Q: What does r²SCAN+rVV10 give for Cd$_2$Cl$_6$InRb in C2/c?
A: The energy of formation is -1.47 eV per atom.